Computed values

Crystal  Symmetry  Method  Remark  ΔE_mix vs. P4/nmm BaMgGa and P4/nmm BaMgAl [meV/atom]
tetragonal ordered BaMgAl0.25Ga0.75  I4mm  WC  doubtful: it includes the strain energy of another functional's geometry  1.226